Computed values

Calculations on the band of the skeletal bend at N bonded to two C and Zr (mixed with the Zr-N stretch of N bonded to two C and Zr; one mode per cell) at the reacting site after the step Hf-O-H* + Zr(NMe2)4 → Hf-O-Zr(NMe2)3* + HNMe2 (earlier: HfCl4 binds at O-H and loses Cl as HCl, then H2O replaces the grafted group's Cl with OH, releasing HCl (three times)) on α-cristobalite SiO2(101) surface with 4.9 single silanol groups per nm² (supercell cross-section 1.6 nm²) with r2SCAN+rVV10 (remark: the product may have lower forms) yield a contrib. of named motion to band of 28 %.

Calculations on the band of the rock of CH3 bonded to C (mixed with the C-C stretch of CH3 bonded to C; 2 modes per cell) at the reacting site after the step O-H* + Ru(EtCp)2 → O-Ru(EtCp)* + EtCpH on hydroxylated α-Al2O3(0001) with a bridging OH density of 15.3 nm⁻² (supercell cross-section 1.4 nm²) with r2SCAN+rVV10 (remark: the product may have lower forms) yield a contrib. of named motion to band of 35 %.

Calculations on the band of the rock of CH3 bonded to Si (mixed with the antisymmetric Si-C stretch of CH3 bonded to Si; the 3rd highest in wavenumber of 3 such; 3 modes per cell) at the reacting site after the step SiMe3(NMe2) → SiMe3* + NMe2* on half a monolayer of O in threefold-hollow sites on W(110), 2×1 (supercell cross-section 1.1 nm²) with r2SCAN+rVV10 (remark: the product may have lower forms) yield a contrib. of named motion to band of 68 %.

Calculations on the band of the Si-O stretch of OH bonded to Si (mixed with the bend of OH bonded to Si; motion of the slab's own bonds; the lower in wavenumber of 2 such; 4 modes per cell) on Si0.5Ge0.5(100) with OH at each dimer's Si site and H at its Ge site, arranged on alternate sides of the dimer row (supercell cross-section 1.2 nm²) with r2SCAN+rVV10 (remark: one random arrangement of the alloy) yield a contrib. of named motion to band of 55 %.

With r2SCAN+rVV10, we obtain for the band of the Hf-Cl stretch of Cl bonded to Hf (mixed with the antisymmetric Hf-O stretch of OH bonded to two Hf; one mode per cell) at the reacting site after the step O-H* + HfCl4 → O-HfCl3* + HCl on amorphous HfO2 with a surface OH density of 6.7 nm⁻² (supercell cross-section 1.2 nm²) (remark: one small patch, and a learned potential made the glass; the product may have lower forms; less sure, as it couples to atoms that were held) a contrib. of named motion to band of 63 %.

Calculations on the band of the twist of CH2 bonded to C and N (mixed with the rock of CH3 bonded to C; wag of CH2 bonded to C and N; 6 modes per cell) at the reacting site after the step Si-H* + Hf(NEt2)4 → Si-Hf(NEt2)3* + HNEt2 on 2×1-reconstructed (100) face of silicon with one hydrogen atom chemisorbed on every dimer atom (supercell cross-section 1.2 nm²) with r2SCAN+rVV10 (remark: the product may have lower forms) yield a contrib. of named motion to band of 63 %.

With r2SCAN+rVV10, we obtain for the band of the rock of CH3 bonded to N (mixed with the antisymmetric N-C stretch of CH3 bonded to N; the 4th highest in wavenumber of 4 such; one mode per cell) at the reacting site after the step SiMe3(NMe2) → SiMe3* + NMe2* on half a monolayer of O in threefold-hollow sites on Mo(110), 2×1 (supercell cross-section 1.1 nm²) (remark: the product may have lower forms) a contrib. of named motion to band of 48 %.